First-principles data

Formula & Space group & Case & Method & Shortest O-Cu distance [Å] \\
\hline
Cu & Fm$\bar{3}$m, no. 225 & substitutional-interstitial V-O pair (V on the Cu site), 108-site supercell, pair separation 4.09 Å, 1 common host neighbor, O coordinated by 6 Cu & r²SCAN & 1.95 \\